DFT results

Formula, Case, Functional, Remark, Band position (harmonic approximation) [cm-1]
amorphous SiO2 surface model (OH coverage = 4.1 nm⁻²), "band of the O-H stretch of hydrogen-bonded OH bonded to Si (one mode per cell) at the reacting site before the step O-H* + O-Ru(EtCp)* → (O)2Ru* + EtCpH (earlier: Ru(EtCp)(dmpd) binds at O-H and loses dmpd as Hdmpd; dmpd = 2,4-dimethylpentadienyl), slab model with a cell area of 1.5 nm²", GGA-PBEsol, "such values missed their lab check in r2SCAN+rVV10; one small patch, and a learned potential made the glass", 2520